Computed values

According to r2SCAN+U+rVV10, CsMn4NCl6 (Pm) has a bulk modulus of 26 GPa.
At the a learned potential, harmonic, on a structure that the potential relaxed and DFT didn't level, Ni3PdSb3 (R-3m) shows a lowest optical phonon at Γ (negative if imaginary) by a learned potential of 45 cm⁻¹, a highest phonon at Γ without the LO shift by a learned potential of 283 cm⁻¹, a lowest phonon among the waves that double the cell (negative if imaginary) by a learned potential of 24 cm⁻¹, a most imaginary phonon (negative, or 0 if there is none) by a learned potential of 0 cm⁻¹, a top of the phonon spectrum by a learned potential of 289 cm⁻¹ and a mean phonon frequency by a learned potential of 150 cm⁻¹.
At the r2SCAN+U level, NaFe4In2SbO12(102) (P21/c) shows a surface energy of 1.23 J/m2.
At the r2SCAN level, LaFeN2 (P3121) shows a net moment of 0.00 μB/atom.
At the r2SCAN level, FeNb5O14 (P-1) shows a bulk modulus of 151 GPa.
At the r2SCAN level, AuScO (P-1) shows a volume of 14.7 Å³/atom.
At the r2SCAN+U+rVV10 level, CuFe5O8 (F-43m) shows a volume of 10.7 Å³/atom.
According to r2SCAN+rVV10, FeCrTe5 (P21/c) has an energy of formation of -0.17 eV/atom.